Formula  System  Method  Remark  Result
gaseous HfFCl2  name: dichlorofluorohafnium  ωB97M-V//ωB97X-D3(BJ)  -  E(cation//cation) − E(cation//neutral) -0.27 eV; ΔE_relax (anion, neutral geometry → anion geometry) -0.05 eV
gaseous AuCl(PH3)  name: chloro(phosphine)gold  ωB97M-V//ωB97X-D3(BJ)  -  E(cation//cation) − E(cation//neutral) -0.06 eV
gaseous AlH(SH)  name: hydrido(sulfanyl)aluminium  ωB97M-V//ωB97X-D3(BJ)  -  E(cation//cation) − E(cation//neutral) -0.84 eV; ΔE_relax (anion, neutral geometry → anion geometry) -0.40 eV
gaseous MnH  name: manganese monohydride  ωB97M-V//ωB97X-D3(BJ)  a ground state's spin is unsure  E(cation//cation) − E(cation//neutral) -0.10 eV; ΔE_relax (anion, neutral geometry → anion geometry) 0.00 eV
gaseous AlMe2(nPr)  name: dimethyl(propyl)aluminium  ωB97M-V//ωB97X-D3(BJ)  -  E(cation//cation) − E(cation//neutral) -0.91 eV
gaseous RuClBr2  name: dibromochlororuthenium  ωB97M-V//ωB97X-D3(BJ)  a ground state's spin is unsure  E(cation//cation) − E(cation//neutral) -0.13 eV
gaseous MoI  name: molybdenum monoiodide  ωB97M-V//ωB97X-D3(BJ)  -  E(cation//cation) − E(cation//neutral) -0.03 eV; ΔE_relax (anion, neutral geometry → anion geometry) -0.20 eV
gaseous Si(OtBu)3  name: tris(tert-butoxo)silicon  ωB97M-V//ωB97X-D3(BJ)  -  E(cation//cation) − E(cation//neutral) -1.58 eV; ΔE_relax (anion, neutral geometry → anion geometry) -1.05 eV
gaseous SF2  name: sulfur difluoride  ωB97M-V//ωB97X-D3(BJ)  -  E(cation//cation) − E(cation//neutral) -0.29 eV
gaseous GeHCl  name: chlorogermylene  ωB97M-V//ωB97X-D3(BJ)  -  E(cation//cation) − E(cation//neutral) -0.27 eV; ΔE_relax (anion, neutral geometry → anion geometry) -0.17 eV
gaseous tBuCOOH  name: pivalic acid  ωB97M-V//ωB97X-D3(BJ)  -  E(cation//cation) − E(cation//neutral) -0.33 eV
gaseous Hf(OMe)  name: methoxohafnium  ωB97M-V//ωB97X-D3(BJ)  spin-contaminated  E(cation//cation) − E(cation//neutral) -0.17 eV